crystal	symmetry	system	functional	remark	result
ordered BaZnSi0.5Sn0.5	No. 187	Sr-on-Ba substitution (SrBa), 1 in 8	optB88-vdW	-	electronic DOS in a window of about ±0.4 eV centered on the Fermi energy 0.383 states/eV per atom
CuInCr4Se8	No. 119	-	HSEsol	-	maximum local spin moment 3.095 Bohr magnetons
zirconia (ZrO2)	No. 29	Cd-on-Zr substitution (CdZr), 25% Cd	DFT (LDA)	-	total spin magnetic moment of the cell 2 Bohr magnetons; maximum local spin moment 0.322 Bohr magnetons
Ag6Cu5Al	No. 38	neutral Cu vacancy defect (VCu) (next to 4 Ag, 2 Al and 6 Cu), 36-atom cell, from the pure elements	DFT-r2SCAN	-	formation energy E_f 0.77 eV
Au3Cu13	No. 38	Pt-on-Au substitution (PtAu) (next to 2 Au and 10 Cu), 1 in 6	DFT-r2SCAN	-	a-axis length 7.283 Å; unit cell dimension b 7.418 Å; lattice constant c 7.474 Å; mean distance between the dopant and its 12 nearest neighbours 2.634 Å; per-atom volume change ΔV/V0 -0.544 %
V2MnBr6	C2/m	sheet, 2 layers	DFT (LDA)	not the ground state	net magnetization 1.22 μB/atom
BiSbSeTe2	-	Ge-on-Sb substitution (GeSb) in a sheet, 1 in 7	HSE12s	-	theoretical largest Eg near the Fermi energy 0.879 eV; maximum local spin moment 0.147 Bohr magnetons
HfTaNi6	P-6m2	Pt substituting for Ni (site 1 of 2), 1 in 18	SOGGA	-	substitution energy E_sub -0.65 eV
RbMgH2F	P4/mmm	-	DFT-HSE06	-	theoretical largest Eg near the Fermi energy 3.815 eV; theoretical E_gap (HOMO-LUMO) 3.815 eV
Rh5Ni4	No. 139	(001) surface, 5.5 Å film	DFT-PBEsol	-	average nearest-neighbor distance ⟨dNN⟩ 2.500 Å; film thickness t from the outermost nuclear positions 3.535 Å; minimum nearest-neighbour distance 2.484 Å
Sc2GaAlN4	Pm	neutral Al-on-Sc antisite (site 1 of 2), 32-atom cell, from the pure elements	r2SCAN+D3(BJ)	-	formation energy E_f 0.70 eV
ordered Hf0.5Ti1.5CAs	No. 156	W-on-Ti substitution (WTi) (site 1 of 3), 1 in 12	SOGGA11	-	electronic DOS in a window of about ±0.4 eV centered on the Fermi energy 0.523 states/eV per atom
lutetium oxyselenide (Lu2O2Se)	No. 194	-	MACE-MPA-0 (machine-learned potential)	-	average volume per atom 16.1 A^3/atom
TiTaSi	No. 129	(101) surface, 9.6 Å film	DFT-r2SCAN	-	WF 3.33 eV
BaCuBiTe3	No. 2	neutral Cu vacancy defect (VCu), 36-atom cell, from the pure elements	r2SCAN+D3(BJ)-ATM	doubtful: it includes the strain energy of another functional's geometry	formation energy E_f 0.28 eV
Ti9InAl2	No. 123	neutral Ti vacancy defect (VTi) (site 2 of 4), 24-atom cell	DFT-PBEsol	-	electronic DOS in a window of about ±0.4 eV centered on the Fermi energy 1.226 states/eV per atom
monoclinic CaGe2O5	-	K-on-Ca substitution (KCa), 1 in 4	DFT-PBEsol	-	total spin magnetic moment of the cell 1 Bohr magnetons; maximum local spin moment 0.331 Bohr magnetons
TaPd9Ga2	No. 123	Hg-on-Ga substitution (HgGa), 1 in 8	DFT-PBEsol	-	substitution energy E_sub 1.37 eV
MgRh2Si	No. 225	(110) surface, 4.2 Å film	DFT (LDA)	doubtful: it includes the strain energy of another functional's geometry	surface energy per unit area 1.68 J m⁻²
Ca3Mg2Au3	P63/mcm	neutral Mg-on-Ca antisite, 32-atom cell	DFT-r2SCAN	-	mean outward NN displacement Δr around the defect -0.106 Å; maximum host-atom displacement 0.114 Å
copper indium telluride (CuInTe2)	No. 31	(100) surface, 6.6 Å film	DFT (LDA)	doubtful: it includes the strain energy of another functional's geometry	surface energy per unit area 0.41 J m⁻²
CrCdO6I	No. 149	-	PET-OMat-S (machine-learned potential)	not the ground state	elastic constant C44 30.71 GPa; Voigt-Reuss-Hill Poisson ratio ν_VRH 0.308; longitudinal acoustic velocity (polycrystalline average) 5.489 km/s; aggregate shear-wave velocity VS 2.889 km/s; Debye temperature from elastic constants 411.9 K
TaMoAs4	No. 10	-	DFT-HSE06	-	electronic DOS in a window of about ±0.4 eV centered on the Fermi energy 0.219 states/eV per atom
NiAs-type CuSn	-	Re at the Sn position, site fraction 1/16	mBEEF	doubtful: it includes the strain energy of another functional's geometry	substitution energy E_sub 3.94 eV
ordered Mg0.4Zn0.6S0.8Se0.2	No. 8	-	HISS+SOC	-	conduction-band effective mass 0.22 m_0
InBi4Te7	No. 164	-	WC	-	electronic DOS in a window of about ±0.4 eV centered on the Fermi energy 0.224 states/eV per atom
ZnGePAs	Cc	S substituting for P, 1 in 8	PET-OMat-S (machine-learned potential)	-	substitution energy E_sub -0.02 eV
Ir2ZnGa	No. 123	-	DFT-PBEsol	without LO-TO splitting	highest Γ-point phonon frequency 253 cm⁻¹
TaNi6Zn	No. 187	-	vdW-DF-cx	doubtful: the average over energy may be far from the value at the Fermi level itself, and can even change the other way	electronic DOS in a window of about ±0.4 eV centered on the Fermi energy 0.819 states/eV per atom
SrPt2GaAl	I-4m2	(100) surface, 6.3 Å film	DFT-r2SCAN	-	theoretical bandgap 0.00 eV
Cu2NiAsS4	I-42m	(100) surface, 7.8 Å film	HISS	-	theoretical bandgap 0.00 eV
cobalt monosilicide (CoSi)	No. 62	(100) surface, 7.9 Å film	PBEsol+DMFT	-	maximum dynamically screened moment of a d shell in the paramagnetic state 0.474 Bohr magnetons; maximum short-time (τ = 0) d-shell moment 1.441 Bohr magnetons; quasiparticle mass enhancement factor m*/mb 1.774